Compound  Case  Method  Result
(111)-oriented bixbyite In2O3 with a bare surface  C atom (bonded to N and 2 C) of intact adsorbed aniline, coverage 0.56 per nm²  r2SCAN+rVV10  bond length C-N 1.40 Å; bond length C-C 1.40 Å; height above the adsorbate-free surface's top heavy atom 1.6 Å
clean (0001) surface of cobalt  C atom (bonded to 2 N, and to Co of the surface) of intact adsorbed 1,3-dimethylimidazol-2-ylidene, coverage 1.19 per nm²  r2SCAN+rVV10  bond length C-N 1.38 Å; bond length C-Co (to the surface) 1.96 Å; height above the adsorbate-free surface's top heavy atom 2.3 Å